Calculated properties

* ordered KTa₀.₅Nb₀.₅O₃ [Pmm2]: DFT-PBEsol (remark: without LO-TO splitting) ω_max(Γ) 821 cm^-1
* SnS₂, nanosheet, +1.5% biaxial strain in its plane: DFT-r2SCAN (remark: without LO-TO splitting) ω_max(Γ) 351 cm^-1